Calculated properties

underdense amorphous InGaZnO4 of density 5.24 g/cm³, Zn atom (bonded to 4 O; 2.32 Å from the defect) at an O vacancy (charge +2; the missing O was bonded to 2 Ga and 1 Zn; nearest metals Ga at 1.8 Å, Ga at 2.0 Å, Zn at 2.3 Å, Zn at 3.0 Å and Zn at 3.7 Å) | r2SCAN (remark: such values missed their lab check; a learned potential made the glass; includes a lasting rearrangement of the glass) | ⁶⁷Zn quadrupole coupling constant (C_Q) -30.9 MHz | EFG asymmetry parameter η 0.80
(0001) slab in vacuum with 7 cation layers cleaved from bulk wurtzite AlN (space group P6_3mc), 3 H⁺ on the negative surface balanced by as many OH⁻ on the positive surface, adsorbed in a 33 Å² (2×2) cell | r2SCAN+rVV10 (remark: not checked against measurements) | bulk-normalized polar displacement at the slab center (component along the bulk polarization) 104 % | magnitude of the in-plane relative cation–anion displacement in the middle of the slab 0.000 Å | polar shift of the cation sublattice against the anion sublattice at the slab center, toward the positive face 0.612 Å
Si(100)-(2×1) with H-Si-Si-H surface dimers (one H per dimer atom), reaction MoOF4 → MoOF3* + F* (opening one of the surface's Si-Si bonds), slab cell with a surface area of 1.18 nm² | HSE06-D3(BJ)//r2SCAN+rVV10 (remark: r2SCAN+rVV10 missed its lab check on barriers; a lower path may exist; a spin crossing wasn't calculated; a structure isn't fully relaxed) | TS energy relative to separated reactants 0.49 eV
a-InGaZnO (In:Ga:Zn = 1:2:1), Zn atom (with a share of the trapped electrons; neighbours O at 2.00, 2.02 and 2.14 Å; nearest metal Ga at 2.45 Å; 2.73 Å from the defect) at interstitial H (charge -1; as a hydroxyl; nearest metals Ga at 2.5 Å, Ga at 2.6 Å, Ga at 2.6 Å, Ga at 2.6 Å and In at 2.6 Å) | r2SCAN (remark: such values missed their lab check; a learned potential made the glass; metals trap two of the electrons, and in HSE06 such forms are almost never as stable as charge +1) | ⁶⁷Zn quadrupole coupling constant (C_Q) -25.4 MHz | EFG asymmetry parameter η 0.84
α-cristobalite SiO2(101) with 4.9 single silanols per nm², reaction O-Sn(NMe2)3* + O3 → O-Sn(NMe2)2(NMeCH2-OOOH)* (oxidant's insertion; following O-H* + Sn(NMe2)4 → O-Sn(NMe2)3* + HNMe2; the grafted Sn is bonded to one O of the surface), 1.63 nm² cell | HSE06-D3(BJ)//r2SCAN+rVV10 (remark: not checked against measurements; an electron probably moves on adsorption; the surface has already gained unpaired spins) | adsorption energy prior to reaction, negative for binding -0.85 eV
C at the Σ5 (210)[001] symmetric tilt grain boundary in fcc Cu, one solute atom per 0.86 nm² | PBEsol (remark: only its sign in r2SCAN was checked against measurements) | Rice-Wang change in work of separation per solute atom, solute at its most stable site on either fracture surface (negative if embrittling) 0.17 eV
non-crystalline HfO2 carrying 6.7 OH per nm² of surface, C atom (bonded to 3 H and N; one of 3 alike) of intact adsorbed NMe3, at a coverage of 0.84/nm² | r2SCAN on r2SCAN+rVV10 geometries (remark: one small patch, and a learned potential made the glass) | atoms-in-molecules (AIM) charge on C in the ground state 0.30 e | C Bader charge (core-hole state, incl. hole charge) -0.80 e | ΔN_Bader of the adsorbate (core-hole state minus ground state, overestimates charge transfer) 0.12
Zn(C2H5)(acac)* on Rh(111), acac: acetylacetonate | rev-vdW-DF2 (remark: this method missed its lab check) | adsorption energy (negative values indicate binding) -2.36 eV | formation energy relative to Zn(s), CH4(g), H2O(g) and H2(g) 4.61 eV
AB-type thermal ALD of Mo on Mo(110) (A = MoHCp(CO)3, B = CH3OH), doses: 10 Pa for 2 s then 100 Pa for 10 s, with 5 s purges | a mean-field microkinetic model on RPBE//rev-vdW-DF2 (worse than guessing on published processes) (remark: this model missed its lab check; the model has no sink for the precursor's carbon, so any that stays limits growth; no growth of Mo, with solid C favoured; that may be false, as this functional puts deposition too far uphill; not yet steady) | net Mo growth per cycle at 100 °C 0.0075 atoms/nm²
hydroxylated m-ZrO2(-111) surface (4.5 bridging OH/nm²), tetrakis(dimethylamido)zirconium adsorbed on a full inhibitor layer of bis(dimethylamino)dimethylsilane (bound by SiMe2(NMe2)2 + H* → SiC4H12N* + C2H7N; 2.3 per nm²), less one molecule per cell,, slab cell with a surface area of 1.33 nm² | HSE06-D3(BJ)//r2SCAN+rVV10 (remark: not checked against measurements) | adsorption energy of the intact molecule, negative when bound -2.18 eV
Si DB with N_2O backbonding near the Si2N2O/Si(001) interface, 3.5 Å into the amorphous Si2N2O from interface 1, total charge 0, reaction: Si• + HCl → Si-Cl + H | LC-ωPBE (remark: one path at one site in one model; an end point may not be fully relaxed; the path dips below its start; the products have a lower arrangement; not checked against measurements) | reaction energy 0.02 eV
gaseous IrBr(CO)2, name: bromodicarbonyliridium | binary-encounter-Bethe (BEB) theory on Hartree-Fock orbitals with an ωB97M-V threshold (remark: not checked against measurements; Hartree-Fock's electronic state may differ from DFT's) | total electron-impact ionization cross section at the peak 13.8 Å² | energy of the electron-impact ionisation cross-section maximum 80 eV